Calculated properties

| Formula | Symmetry | Functional | Specific heat c_v at 298 K [J/(g K)] |
|---|---|---|---|
| CdIn2SiAs4 | I-42m, no. 121 | r2SCAN+rVV10 | 0.277 |